First-principles data

Q: What does r2SCAN+U give for Tl₃TiF₆ in Immm?
A: The Ti-projected spin moment magnitude from a calculation with spin-orbit coupling is 0.72 Bohr magnetons and the net spin moment with SOC is 1.00 μB per formula unit.

Q: What does DFT-r2SCAN give for YHf₂Co₃ in P4/mmm?
A: The Y-projected spin moment magnitude from a calculation with spin-orbit coupling is 0.17 Bohr magnetons, the Hf-projected spin moment magnitude from a calculation with spin-orbit coupling is 0.22 Bohr magnetons, the Co-projected spin moment magnitude from a calculation with spin-orbit coupling is 1.33 Bohr magnetons and the net spin moment with SOC is 2.37 μB per formula unit.